Calculated properties

* PbZnSn2Cl8 in P-1: r2SCAN+rVV10 average electron effective mass 1.40 m₀
* K2TlAsCl6 in R3, No. 146: r2SCAN+rVV10 average electron effective mass 0.87 m₀
* NaMg2RuH7 in P6_3/mmc, No. 194: r2SCAN meta-GGA average electron effective mass 0.82 m₀
* ZrO(SeO4) in C2/c, No. 15: r2SCAN meta-GGA average electron effective mass 0.87 m₀
* BiV3O9 in C222_1, No. 20: r2SCAN meta-GGA average electron effective mass 9.40 m₀
* SrAg2CuF6 in P21/c: r2SCAN meta-GGA average electron effective mass 13.00 m₀
* Rb2KAlF6 in Fm-3m, No. 225: r2SCAN meta-GGA average electron effective mass 0.51 m₀
* C6H8Cl4N4Pd in P21/c: r2SCAN+rVV10 average electron effective mass 1.10 m₀
* (NH4)2Se2 in Amm2, No. 38: r2SCAN+rVV10 average electron effective mass 0.29 m₀
* TlCu2O4 in C2/c, No. 15: r2SCAN meta-GGA average electron effective mass 0.96 m₀
* KMnTiSe3 in P-1, No. 2: r2SCAN meta-GGA average electron effective mass 1.20 m₀
* CrTiVS4 in Cm, No. 8: r2SCAN meta-GGA average electron effective mass 2.30 m₀
* RbMnZrF7 in Cmcm, No. 63: r2SCAN+U average electron effective mass 17.00 m₀
* CsHgBeF6 in C2, No. 5: r2SCAN meta-GGA average electron effective mass 27.00 m₀
* Cs2CaYbSb2 in P-4m2, No. 115: r2SCAN+rVV10 average electron effective mass 0.41 m₀
* Sr3Ga10TiO20 in C2/m, No. 12: r2SCAN meta-GGA average electron effective mass 3.20 m₀
* ScCrAsO6 in P4_2nm, No. 102: r2SCAN+U average electron effective mass 6.50 m₀
* CsBaPuO4 in I4mm, No. 107: r2SCAN meta-GGA average electron effective mass 9.90 m₀
* AuIn5S8 in F-43m, No. 216: r2SCAN meta-GGA average electron effective mass 0.11 m₀
* Ca4BiO(PO4)3 in P2_1/m, No. 11: r2SCAN meta-GGA average electron effective mass 1.80 m₀
* TeSe2 in P21/c: r2SCAN+rVV10 average electron effective mass 0.57 m₀
* Sr2PaScSb4 in P2/m: r2SCAN+rVV10 average electron effective mass 0.50 m₀
* C7H4F2O2 in P2_1/c, No. 14: r2SCAN+rVV10 average electron effective mass 3.40 m₀
* KAgReCl6 in P-31c, No. 163: r2SCAN+rVV10 average electron effective mass 9.00 m₀